First-principles data

bare W2N(001) crystallizing in the tetragonal β-Mo2N type, ordered monolayer of the carboxylic acid C5H10O2 (R-COOH → RCOO* + ½ H2, R = butyl), molecules packed at 3.64 per nm², 2 to a cell
functional: r2SCAN+rVV10 on rev-vdW-DF2 geometries
remark: not checked against measurements; the uncoated surface has a lower, rebuilt form
reaction energy per molecule (from the uncoated surface and the gas, negative if favourable): -3.42 eV